Calculated properties

According to rev-vdW-DF2//r2SCAN+rVV10, the reaction HfCp(NMe2)3 → C11H22HfN3* + H* (by C-H scission; HfCp(NMe2)3 = (cyclopentadienyl)tris(dimethylamido)hafnium) at a full inhibitor layer of ethanethiol (bound by EtSH → C2H5S* + ½ H2; 6.1 per nm²), less one molecule per cell, on clean Cu(111) surface (surface cell area 1.48 nm²) (remark: not checked against measurements; a product has no bond to the surface, and might desorb; the inhibitors move aside, over an unknown barrier) has a reaction energy to the adsorbed products, relative to the separated reactants of 0.40 eV.

At the RPBE//r2SCAN+rVV10 level, the reaction H* + H* → H2(g) (recombinative desorption) at neighbouring atoms of two dimers in one row (Si-H and Si-H) on otherwise clean Si(001)-2×1, calculated in a cell of four dimers (1.18 nm² supercell) (remark: not checked against measurements; a bare dimer is flat rather than buckled in some state; a state with two lone dangling bonds may have a lower, spin-polarized form; its electronic state is in doubt) shows a pre-desorption reaction energy (to adsorbed products) of 1.91 eV.